{"compound": "CoNi4", "space_group": "I4/m", "system": "(001) surface, 5.2 Å film", "method": "DFT (r2SCAN)", "⟨dNN⟩ [Å]": 2.423, "vertical distance between the film's topmost and bottommost nuclei [Å]": 3.487, "shortest nearest-neighbor distance [Å]": 2.417}
{"compound": "Tl3PO4", "space_group": "P63", "system": "Ge substituting for P, 1 in 4", "method": "DFT (r2SCAN)", "lattice parameter a [Å]": 8.529, "c [Å]": 5.042, "mean dopant-site bond length (CN = 4) [Å]": 1.761, "volumetric strain based on volume per atom [%]": -0.861}
{"compound": "ordered Sc₀.₁₂₅In₀.₇₅Al₀.₁₂₅N", "space_group": "C2/m", "system": "neutral indium vacancy (site 2 of 3), 32-atom cell, from the pure elements", "method": "r2SCAN+rVV10", "formation energy [eV]": 4.99}
{"compound": "AgCuGa₂Te₂Se₂", "space_group": "C2", "method": "SevenNet-0 (machine-learned potential)", "formation energy from the elements [eV atom⁻¹]": -0.37}
{"compound": "InGa4AsSb4", "space_group": "Cm", "system": "(010) surface, 8.6 Å film", "method": "DFT (r2SCAN)", "calculated bandgap [eV]": 0.94}
{"compound": "ordered WS₁.₄Se₀.₆", "system": "antimony replacing sulfur (site 3 of 7) in a sheet, 1 in 14", "method": "HISS", "CBM depth below vacuum [eV]": 5.31}
{"compound": "PdAg", "space_group": "P-6m2", "system": "neutral Ag-on-Pd antisite, 36-atom cell, Pd-rich", "method": "PET-OMAD-S (machine-learned potential)", "formation energy [eV]": 0.08}
{"compound": "ordered Sc₂S₀.₅Se₂.₅", "space_group": "C2/m", "system": "phosphorus replacing selenium (site 1 of 3), 1 in 15", "method": "HSE12s", "density of states within about 0.4 eV of the Fermi energy [states/eV per atom]": 0.114}
{"compound": "L12-ordered Au₃Cu", "system": "chromium replacing gold, 4.17% Cr", "method": "DFT (LDA)", "density of states within about 0.4 eV of the Fermi energy [states/eV per atom]": 0.306, "spin polarisation near the Fermi level [%]": -0.05, "net spin magnetization integrated over the cell [Bohr magnetons]": 3.896, "highest spin magnetic moment among all atomic sites [Bohr magnetons]": 3.423}
{"compound": "Cd4ZnS3Se2", "space_group": "Cm", "method": "DFT (LDA)", "me* [m_0]": 0.07}
{"compound": "CaCo₂BP (100)", "space_group": "I4mm", "system": "5.4 Å film", "method": "DFT (LDA)", "remark": "doubtful: it includes the strain energy of another functional's geometry", "surface energy [J/m2]": 2.18}
{"compound": "Ag₉Ga₂Sn₁₆", "space_group": "Cm", "system": "far pair", "method": "AM05", "remark": "doubtful: it includes the strain energy of another functional's geometry", "pair interaction energy (negative = attractive) [eV]": -0.207}
{"compound": "Co₃Al (110)", "space_group": "Fm-3m", "system": "4.0 Å film", "method": "DFT (PBEsol)", "electron work function [eV]": 4.82}
{"compound": "FeSc₂Ge₂", "space_group": "Immm", "method": "DFT (r2SCAN)", "cell volume per atom [Å³ per atom]": 17.5}
{"compound": "Rb₂GeAs₂", "space_group": "Ibam", "system": "sulfur replacing arsenic, 1 in 12", "method": "GW (G0W0@r2SCAN)", "calculated largest gap near EF [eV]": 1.126, "calculated HOMO-LUMO gap [eV]": 1.126}
{"compound": "Ti₈Mn₂Co₅Rh", "space_group": "I4/mmm", "method": "DFT (r2SCAN)", "remark": "doubtful: it includes the strain energy of another functional's geometry", "mixing enthalpy with respect to P4/mmm Ti₄MnRh₃ and P4/mmm Ti₄MnCo₃ [meV/atom]": -52.14}